First-principles data

formula  symmetry  case  method  remark  result  experimental value
hafnium niobium oxide HfNb2O4  I41/amd  -  r²SCAN  -  softest optical mode frequency at q = 0 (negative if unstable) -232.9 1/cm  -
LaTiPd2 intermetallic  P4/mmm  using the LaScPd2 cell parameters  LDA  -  theoretical band gap 0.00 eV  -
ordered Ga0.5Al0.5Sb  P21/m  -  r²SCAN  -  volume 29.6 Å³/atom  -
W4Nb3Mo intermetallic  Cm  -  GGA-PBEsol  -  volume 16.2 Å³/atom  -
Y2Si2CN6  Immm  -  LDA  doubtful: it includes the strain energy of another functional's geometry  formation energy -1.00 eV atom⁻¹  -
niobium nitride (NbN)  I41md  -1.2% (001) biaxial strain  CHGNet 0.3.0+D3(BJ) (machine-learned potential)  -  E(ε) − E(0) 5.009 meV/atom; mean in-plane stress (negative in compression) -6.347 GPa  -
aluminum nitride (AlN)  P42/mnm  -  r²SCAN  -  K0 200 GPa  AlN (wurtzite, P63mc): bulk modulus = 210 GPa (derived from measured elastic constants)
Pd2AuSn2 intermetallic  C2/m  -  HSE  -  theoretical band gap 0.00 eV  -
Ga2AlPSb2  P3m1  -0.75% uniaxial strain along [1-100]  r²SCAN  -  density of states within about 0.2 eV of the Fermi energy 0.025 states/eV per atom; E(ε) − E(0) 0.422 meV/atom; σ_uniaxial (tensile > 0) -0.699 GPa  -
InGa4BP6  P3m1  -  LDA  -  theoretical min. direct gap 0.201 eV  -
scandium gallium aluminum nitride ScGaAl2N4  P3m1  uniaxial [0001] strain of -0.5%  r²SCAN  -  length of lattice vector a 3.221 Å; c-axis length 10.35 Å; density 4.013 g/cm³; ⟨dNN⟩ 1.928 Å; shortest bond length from Sc to its first coordination sphere 2.010 Å; longest Sc bond length in the first coordination shell 2.154 Å  -
potassium lithium fluoride KLi2F3  I4/mmm  -  GGA-PBEsol  -  softest optical mode frequency at q = 0 (negative if unstable) 91.97 1/cm; mean electronic dielectric constant ε∞ 2.075; directionally averaged long-wavelength refractive index 1.440; signed birefringence (nε − nω) 0.001  -
FePt2Cd intermetallic  P4/mmm  -  HSE  -  density of states within about 0.2 eV of the Fermi energy 0.260 states/eV per atom; electron spin polarization in an energy window around EF -35.26 %; maximum site-projected spin moment 3.701 μ_B  -
MgZn4Se5  I-4  -  GGA-PBEsol  -  c13 50.80 GPa; c33 81.73 GPa; c44 34.23 GPa; ν (Hill average) 0.321; longitudinal acoustic velocity (polycrystalline average) 4.381 km/s; isotropic aggregate VS 2.249 km/s  -
InGaS2Se  Cmc21  -0.75% uniaxial strain along [010]  r2SCAN+D3(BJ)  without LO-TO splitting  highest Γ-point phonon frequency 387 1/cm  -
ZnSnAsSb  R3m  -  optB88-vdW  -  volume 29.2 Å³/atom  -